With r2SCAN on r2SCAN+rVV10 geometries, we obtain for a Zn atom (in C2H5Zn; bonded to C, and to 2 O and Cu of the surface) of reacted ZnEt2 (split into C2H5Zn (on Cu and O) and C2H5O (with O from the slab, with no bond to the surface)) on clean Cu<sub>2</sub>O(111) (surface coverage 0.81 nm⁻²) (remark: another termination may be more stable; the surface is metastable, as it has a lower form; includes a rearrangement of the slab; other products may be lower) a Bader charge of Zn (ground state) of 1.00 e, a Bader charge of Zn (with the core hole, counting its charge) of 1.52 e and an adsorbate's gain of Bader electrons with the core hole (which overstates the charge transfer) of 0.28.